Computed values

Crystal & Space group & Case & Functional & Remark & Substitutional energy [eV] \\
\hline
rhombohedral MnPbMg$_{2}$O$_{6}$ & R3, rhombohedral & antimony at the magnesium position (site 1 of 2), substituted fraction x = 1/8 & DFT-PBEsol & doubtful & 2.07 \\
LiFeO3 & P1 & Ru substituting for Fe (site 2 of 2), 1 in 6 & r2SCAN+rVV10 & not the ground state; doubtful: it includes the strain energy of another functional's geometry & 0.95 \\
trigonal InZnLa & P31m, trigonal & cadmium at the zinc position (next to 3 In and 6 La), substituted fraction x = 1/9 & vdW-DF3-opt1 & doubtful: it includes the strain energy of another functional's geometry & 0.13 \\
Mn3Si4 & I4/mmm & In substituting for Si (next to 8 Mn and 6 Si), 1 in 20 & PET-OMat-S (machine-learned potential) & - & 2.39 \\